Calculated properties

With r2SCAN, we obtain for RbNaMgO₂ (space group C2/c, no. 15) (15 GPa) a cell parameter a of 6.298 Å, a b of 9.546 Å, a cell length c of 5.218 Å, a theoretical density of 4.121 g/cm3, a mean nearest-neighbour distance of 2.117 Å and a minimum distance from Mg to its nearest neighbors of 1.897 Å.

Calculations on Sc₂Se₂Te (space group Immm, no. 71) (1 GPa) with r2SCAN yield a cell parameter a of 3.963 Å, a b of 5.355 Å, a cell length c of 12.52 Å, a theoretical density of 4.695 g/cm3, a mean nearest-neighbour distance of 2.728 Å and a minimum distance from Sc to its nearest neighbors of 2.686 Å.

Calculations on Al₃GaP₂As₂ (space group Amm2, no. 38) (+1.6% uniaxial strain parallel to [100]) with r2SCAN yield a cell parameter a of 4.005 Å, a b of 7.879 Å, a cell length c of 11.06 Å, a theoretical density of 3.449 g/cm3, a mean nearest-neighbour distance of 2.403 Å and a minimum distance from P to its nearest neighbors of 2.385 Å.

With HSE06, we obtain for SrPtWO6 (space group P312) a cell parameter a of 5.229 Å, a cell length c of 5.351 Å, a theoretical density of 7.372 g/cm3 and a mean nearest-neighbour distance of 1.996 Å.

Calculations on TiPt2Ga (space group P63/mmc) with r2SCAN yield a cell parameter a of 4.211 Å, a cell length c of 8.334 Å, a theoretical density of 13.18 g/cm3 and a mean nearest-neighbour distance of 2.600 Å.

Calculations on Ga₃AlAs₂Sb₂ (space group P3m1, no. 156) (biaxially strained by -3% in the (112̄0) plane) with PBEsol yield a cell parameter a of 4.088 Å, a cell length c of 13.27 Å, a theoretical density of 5.307 g/cm3, a mean nearest-neighbour distance of 2.479 Å, a minimum distance from Sb to its nearest neighbors of 2.553 Å and a distance from Sb to its farthest first-shell neighbor of 2.604 Å.

Calculations on GaAl₄N₅ (space group R3m, no. 160) (2 GPa) with r2SCAN yield a cell parameter a of 3.098 Å, a cell length c of 37.95 Å, a theoretical density of 3.912 g/cm3, a mean nearest-neighbour distance of 1.887 Å, a minimum distance from Ga to its nearest neighbors of 1.919 Å and a distance from Ga to its farthest first-shell neighbor of 1.953 Å.

With PBEsol, we obtain for FrInO2 (space group I-42d) a cell parameter a of 6.358 Å, a cell length c of 8.424 Å, a theoretical density of 7.214 g/cm3 and a mean nearest-neighbour distance of 2.312 Å.